Crystal & Symmetry & System & Method & Remark & Surface energy [J/m2] \\
\hline
triclinic Cs$_{14}$Ag$_{7}$Bi$_{6}$AuCl$_{42}$ ($\bar{1}$12) & P$\bar{1}$ & - & r2SCAN & - & 0.20 \\
tetragonal Pt$_{5}$Cu (116) & I4/mmm & - & r2SCAN & - & 1.68 \\
tetragonal ScB$_{4}$ (001) & P4/mbm & - & r2SCAN & - & 2.03 \\
half-Heusler ZrPtSn (100) & - & - & r2SCAN & - & 1.94 \\
monoclinic V$_{5}$S$_{8}$ (110) & C2/m & - & PBEsol & - & 0.48 \\
hexagonal Pr$_{3}$Sm$_{2}$Ge$_{3}$ (10$\bar{1}$1) & P6$_{3}$/mcm & - & r2SCAN & - & 1.02 \\
Cu2CdSiSe4 & I-42m & (001) surface & r2SCAN & may be polar & 1.06 \\
orthorhombic La$_{4}$Cu$_{2}$Te$_{3}$ (023) & Cmc2$_{1}$ & - & r2SCAN & - & 0.79 \\
PbSi9O20 & I-4 & (110) surface & r2SCAN & - & 1.28 \\
tetragonal LiLaPd$_{6}$B (201) & P4/nmm & - & r2SCAN & - & 1.42 \\
Na2NbSi4O11 & I4/m & (301) surface & r2SCAN & - & 1.21 \\
Be8Ge8BiP15 & P1 & (1-10) surface & r2SCAN & - & 0.99 \\
rhombohedral Hf$_{4}$Ir$_{2}$Pd$_{2}$Sn$_{2}$SbAs (0001) & R3m & - & r2SCAN & may be polar & 1.79 \\
Zr6CN3 & R3 & (2-1-16) surface & r2SCAN & - & 2.12 \\
orthorhombic Nb$_{6}$CoGa$_{3}$ (120) & Amm2 & - & r2SCAN & - & 2.25 \\
trigonal HfZrSe$_{3}$S (10$\bar{1}$6) & P3m1 & - & r2SCAN & - & 0.35 \\